Q: What does r2SCAN give for α-tin monoxide?
A: The total magnetic moment per atom is 0.00 μ_B/atom.

Q: What does HSE06 give for LiCuMgCl4 (space group Imma)?
A: The theoretical minimum direct band gap is 4.46 eV.

Task: estimate the r2SCAN result for BaYSi4N7 (space group P63mc).
Answer: E_f -1.47 eV/atom

Task: estimate the r2SCAN result for SrCa2Ni9 (space group R-3m).
Answer: E_f -0.06 eV/atom

Task: estimate the VASP (PBEsol, Makov-Payne) result for +1%-strained Al28Ga20N48 containing Sn as an impurity.
Answer: depth of the (+/−) level -0.228 eV, U value of the defect 0.546 eV and optical ionization energy E_opt 0.982 eV

Task: estimate the VASP (PBEsol with hybrid band edges) result for 3C-SiC, doped with 10^16.5 cm⁻³ Al, grown at 1200 °C with anion share 0.9.
Answer: log10 of the hole concentration in cm⁻³ 16.49, acceptor energy level 0.0839 eV, log10 of the compensating charge density in e/cm³ 12.09 and chemical-potential supersaturation -0.812 eV

Q: What does VASP (PBEsol) give for CuAlS2, doped with 10^19.58 cm⁻³ Be, grown at 450 °C with anion share 1 and copper share 0.5?
A: The log10 of the hole concentration in cm⁻³ is 19.54, the log10 of the compensating charge density in e/cm³ is 15.44 and the chemical-potential supersaturation is -0.124 eV.

Q: What does r2SCAN give for SiB3CP3 (space group P3m1)?
A: The total magnetic moment per atom is 0.00 μ_B/atom.

Q: What does PBEsol give for AlIn3AsP3 (thickness 0.5 um, dopant conc. 1E+15 cm-3)?
A: The formation enthalpy from the binaries is 20.4 meV atom⁻¹.

Task: estimate the PBE result for TiAu2 (space group I4/mmm).
Answer: total magnetic moment per atom 0.00 μ_B/atom

Task: estimate the r2SCAN+rVV10 result for CsBaI3 (space group Cmcm).
Answer: volume 50.6 Å3/atom

Task: estimate the r2SCAN result for K2CuF4 (potassium tetrafluorocuprate(II)) (space group Cmce) (remark: the magnetic order is undecided).
Answer: total magnetic moment per atom 0.14 μ_B/atom

Q: What does r2SCAN give for Th2GaAs (space group R-3m)?
A: The volume is 28.0 Å3/atom.

Task: estimate the PBEsol result for ErZrOs2 (space group P4/mmm).
Answer: E_f -0.34 eV/atom

Task: estimate the HSE06+D3 result for β-lead(II) fluoride.
Answer: theoretical E_g 5.72 eV
Experiment gives it a band gap of 5.0 eV (cubic).

Q: What does r2SCAN+rVV10 give for CsLaSe2 (space group R-3m)?
A: The E_f is -2.10 eV/atom.

Task: estimate the r2SCAN+rVV10 result for Rh5VTe2S2 (space group P4mm).
Answer: total magnetic moment per atom 0.00 μ_B/atom

Task: estimate the HSE06 result for NaTaTe2 (space group Cm).
Answer: theoretical minimum direct band gap 1.00 eV

Q: What does r2SCAN+rVV10 give for delafossite copper tantalum nitride?
A: The total magnetic moment per atom is 0.00 μ_B/atom.

Task: estimate the r2SCAN result for rock-salt BaO (space group Fm-3m).
Answer: compression modulus 76 GPa
In experiments on it, the bulk modulus is 74.06 GPa (298 K, isothermal).

Task: estimate the r2SCAN result for the TiW4As4 (3 1 0) surface (space group I4/m).
Answer: surface energy per unit area 1.54 J m-2

Task: estimate the PBE result for Cu3Sb4Se8 (space group Pm).
Answer: volume 25.7 Å3/atom

Q: What does PBE give for the ThOsSi (0 0 1) surface (space group P4/nmm)?
A: The surface energy per unit area is 0.67 J m-2.

Q: What does HSE (25% exact exchange in Si, 33% in Ge) give for aluminum-doped germanium grown at 690 °C with a dopant concentration of 10^20.2 cm⁻³?
A: The acceptor energy level is 0.00736 eV.

Q: What does r2SCAN+rVV10 give for half-Heusler MgPtSb?
A: The volume is 20.6 Å3/atom.

Q: What does RPBE adsorption energies and vibrations in a desorption rate by detailed balance give for Ag3Pd/Ag(111) at 50 °C?
A: The temperature at which desorption occurs is 271 K.

Q: What does r2SCAN give for GdCuSi (space group P-6m2)?
A: The total magnetic moment per atom is 2.47 μ_B/atom.
As measured, GdCuSi (AlB2 type, P6/mmm) has a saturation moment per atom of 2.3 μB.

Q: What does r2SCAN+rVV10 give for Rb4MgHgF8 (space group Cmmm)?
A: The volume is 17.8 Å3/atom.

Task: estimate the r2SCAN+D4 result for Si(SO4)2 (space group P-4).
Answer: density 2.56 g cm⁻³ and ΔE vs. competing phases 56 meV atom⁻¹

Task: estimate the r2SCAN result for Ru2ZrSb (space group I4/mmm).
Answer: volume 16.8 Å3/atom

Task: estimate the r2SCAN+rVV10 result for Pt2In3 (space group P-3m1).
Answer: density 12.29 g cm⁻³, ΔE vs. competing phases 0 meV atom⁻¹, cohesion energy 4.63 eV/atom and D(E_F) 0.20 per eV per atom

Task: estimate the r2SCAN result for beta-dicalcium silicate.
Answer: r2SCAN electronic dielectric constant 3.10